crystal & case & theory & shortest adsorbate-to-substrate Cl–Si bond distance [Å] & shortest adsorbate-to-substrate Cl–Nb bond distance [Å] \\
\hline
Cl adatom on SiCl-precovered, Si-terminated NbSi$_2$(10$\bar{1}$2) (3.9 SiCl per nm²) & lateral cell area: 1.53 nm² & rev-vdW-DF2 & 2.17 & 2.71 \\